When As on Te's site in trigonal Te in P3121 is calculated with r2SCAN+rVV10, the net atomic charge of As from Bader analysis, defect charge state -1 is -0.05 e.